When GdGa2 (P6/mmm) (+2% uniaxial strain along [1-100]) is calculated with DFT-PBEsol, the avg. transverse strain ε_T is -0.572 %.